crystal & space group & system & theory & remark & result \\
\hline
β-Si3N4 & P63/m & Si on N's site, on the N site with 3 Si neighbours at a mean 1.74 Å, net spin 1 μB at charge 0 and 0 μB at charge -1, in a metastable form at charge 0 & r²SCAN & one charge is never the lowest (negative U); such barriers missed their lab check, and real ones can be far lower & height of the crossing point above the initial-state minimum in the configuration coordinate diagram, electron capture at q = 0 1.29 eV; electron capture barrier from Marcus theory (initial charge state 0) 1.02 eV; Marcus hole-capture barrier, q = -1 0.17 eV \\
ferroelectric orthorhombic HfO₂ & - & Y substitutional on Hf (Y_Hf), spin state with total moment 2 μB for defect charge +1 and 1 μB for defect charge 0 & r²SCAN & the same atoms are lower as another defect; one charge would lose its carrier to a band; from an extrapolated curve; such barriers missed their lab check, and real ones can be far lower & classical hole-capture energy barrier from the crossing of the configuration-coordinate curves, initial charge 0 0.23 eV; Marcus hole-capture barrier, q = 0 0.23 eV \\
alpha-quartz O₂Si & - & H–C defect pair (Hᵢ–C_O), spin state with total moment 1 μB for defect charge 0 and 0 μB for defect charge -1 & HISS & such barriers missed their lab check, and real ones can be far lower & height of the crossing point above the initial-state minimum in the configuration coordinate diagram, electron capture at q = 0 0.71 eV; electron capture barrier from Marcus theory (initial charge state 0) 0.65 eV \\
hexagonal GaN & - & Cd substitutional on Ga (Cd_Ga), spin state with total moment 1 μB for defect charge 0 and 0 μB for defect charge -1 & HSE & such barriers missed their lab check, and real ones can be far lower & height of the crossing point above the initial-state minimum in the configuration coordinate diagram, electron capture at q = 0 2.02 eV \\